Computed values

Task: estimate the r2SCAN+U+rVV10 result for TlSrMnCl6 in P-3.
Answer: net magnetic moment μ 0.00 μ_B/atom

Task: estimate the r²SCAN result for FePd₄Au₃ in P4/mmm.
Answer: magnetic moment at the Fe site 3.44 μ_B